Simulation summary

Li4Fe3VO8 [R-3m, no. 166] by r²SCAN+U => atomic volume 9 A^3/atom
Cu2HfGa [Fm-3m, no. 225] by r2SCAN meta-GGA => compression modulus 149 GPa